Calculated properties

Within AM05, BaSrO2 [P4/mmm] is found to have an ε_∞ (isotropic average) of 4.037, a mean long-wavelength refractive index of 2.009 and a linear birefringence (e-ray index minus o-ray index) of 0.000.
Within r2SCAN, LaAlSi2 [P-3m1] is found to have a mean density of states in a window of roughly ±0.2 eV centred on E_F of 0.290 states/eV per atom.